According to GGA-PBEsol, tetragonal SrEuGe4 (I-4m2, #119) has a mean atomic volume of 23.7 Å³/atom.